DFT results

At the HSE06 level, N on O's site next to N on O's site in MgO (space group Fm-3m) (charge -1, spin 1/2, about D2h symmetry, nucleus: O with 6 Mg at 2.10 to 2.13 Å, 3.01 Å from the atom with the most spin, mean of 2 alike) shows a net p spin on the atom (in its PAW sphere) of 0.016 electrons. According to HSE06, Y on the Hf site complexed with a missing O atom in hafnium(IV) oxide (HfO2) (space group Pca21) (charge +2, spin 1/2, on the O site with 3 Hf at a mean 2.10 Å, about C1 symmetry, nucleus: O with 3 Hf at 2.11 to 2.17 Å and 1 Y at 2.82 Å, 2.63 Å from the atom with the most spin) (remark: the electron may be partly the host's own) has a net p spin on the atom (in its PAW sphere) of 0.028 electrons. At the HSE06 level, W on the Ga site in hexagonal gallium mononitride (charge +1, spin 1, about C3v symmetry, nucleus: N with 3 Ga at 1.98 Å and 1 W at 2.03 Å, 2.03 Å from the atom with the most spin) shows a net p spin on the atom (in its PAW sphere) of 0.015 electrons. According to HSE06, Be on the Al site in wurtzite aluminium nitride (space group P63mc) (charge 0, spin 1/2, about C3v symmetry, nucleus: N with 3 Al at 1.88 to 1.89 Å, with the most spin) has a net p spin on the atom (in its PAW sphere) of 0.489 electrons. According to HSE06, Ga on the Al site complexed with a missing Al atom in α-aluminum(III) oxide (space group R-3c) (charge 0, spin 3/2, about C1 symmetry, nucleus: O with 4 Al at 1.86 to 2.07 Å, 4.82 Å from the atom with the most spin) (remark: a state with opposed spins is lower; the ground state is unsure) has a net p spin on the atom (in its PAW sphere) of 0.124 electrons. At the HSE06 level, Hf on the Zr site complexed with Mg on the Zr site in monoclinic zirconium(IV) oxide (charge -1, spin 1/2, about C1 symmetry, nucleus: O with 3 Zr at 2.03 to 2.18 Å, 2.87 Å from the atom with the most spin) (remark: this charge is never the stable one) shows a net p spin on the atom (in its PAW sphere) of 0.026 electrons. According to HSE06, Mg on the Ti site complexed with N on the O site in anatase (titanium(IV) oxide) (charge 0, spin 1/2, about Cs symmetry, nucleus: O with 1 N at 1.36 Å and 3 Ti at 2.06 to 2.60 Å, 1.36 Å from the atom with the most spin) has a net p spin on the atom (in its PAW sphere) of 0.243 electrons. At the HSE06 level, N on O's site next to W on In's site in InGaZnO4 (space group P2/m) (Ga and Zn ordered in rows, charge +1, spin 1/2, on the In site with 6 O at a mean 2.19 Å and the O site with 1 Ga and 3 In at a mean 2.15 Å, about Cs symmetry, nucleus: N with 1 W at 1.80 Å, 1 Ga at 2.04 Å and 2 In at 2.37 Å, part of the defect, 1.8 Å from the atom with the most spin) (remark: sensitive to the k-mesh) shows a net p spin on the atom (in its PAW sphere) of -0.039 electrons. According to HSE06, Sc on the Hf site complexed with Ta on the Hf site in ordered Hf0.5Zr0.5O2 (space group Pc) (polar orthorhombic phase, Hf and Zr in alternate (001) planes, charge +1, spin 1/2, about C1 symmetry, nucleus: O with 1 Sc at 2.16 Å, 1 Hf at 2.25 Å and 1 Zr at 2.27 Å, with the most spin) has a net p spin on the atom (in its PAW sphere) of 0.654 electrons. At the HSE06 level, Hf on the Si site complexed with Hf on the Si site in α-quartz silicon(IV) oxide (charge -1, spin 1/2, about C1 symmetry, nucleus: O with 1 Si at 1.59 Å and 1 Hf at 1.95 Å, 1.95 Å from the atom with the most spin) shows a net p spin on the atom (in its PAW sphere) of 0.006 electrons. According to HSE06, Zn on the Ga site complexed with Zr on the Ga site in β-gallium sesquioxide (charge +1, spin 1/2, on the Ga site with 4 O at a mean 1.84 Å and the Ga site with 6 O at a mean 2.00 Å, about C1 symmetry, nucleus: O with 2 Ga at 1.90 to 2.02 Å and 1 Zn at 1.98 Å, with the most spin) has a net p spin on the atom (in its PAW sphere) of 0.579 electrons. According to HSE06, F on the O site complexed with Zn on the Sn site in rutile tin(IV) oxide (charge 0, spin 1/2, about Cs symmetry, nucleus: O with 2 Sn at 2.14 to 2.16 Å and 1 Zn at 2.30 Å, with the most spin) has a net p spin on the atom (in its PAW sphere) of 0.727 electrons.